Calculated properties

## ZnSiPSb (Cc), on the lattice of ZnSiPAs
DSH results
calculated E_g (direct): 1.022 eV